Task: estimate the HSE06 on r²SCAN geometries result for an H atom (of a hydroxyl; nearest O at 0.997 and 1.74 Å; its O has In at 2.19 Å (which has 6 O), In at 2.20 Å (5 O), In at 2.29 Å (5 O)) at interstitial H (charge +1; as a hydroxyl; nearest metals In at 2.5 Å, In at 2.7 Å, In at 2.7 Å, Zn at 2.7 Å and Ga at 2.7 Å) in a-InGaZnO4 cooled at a rate of 3 × 10¹² K/s (remark: such values missed their lab check, which had only other elements; a learned potential made the glass).
Answer: NQCC C_Q for ²H 0.202 MHz and asymmetry parameter of the nuclear quadrupole interaction 0.04